Calculated properties

[DFT (r2SCAN)] hydroxylated monoclinic HfO2(001), with 7.6 bridging OH per nm², then modified (added HF: 0.9 per nm²), recoil ejection of F from the surface, kick along the outward normal to the F atom, which has 1 F-Hf bond to the surface and lies 0.08 Å below the highest atom, 1.06 nm² cell at 0 K: pre-kick F-Hf surface-attachment bond length = 1.99 Å, initial Bader charge of the F recoil atom = -0.76 e, mean Bader charge ⟨q_Hf⟩ of its bonding partners before the recoil = 2.67 e